Si0.5Ge0.5(100)-(2×1), with one H on each dimer atom, etch step Cl2(g) → Cl (on a further Si) + Cl (on the site's neighbour Si), with the surface's Si-Si parted, and Si-H formed (the first reaction of Cl2 near the Si-Si back bond of (*GeH)(*Si)2SiH), near the site: one Si that starts bonded to Si at 2.35, Ge at 2.38, Ge at 2.40 and Ge at 2.41 Å, 1.22 nm² cell
functional: r2SCAN+rVV10
remark: one random arrangement of the alloy
Cl-Cl distance at the transition state (a bond that the reaction breaks): 2.60 Å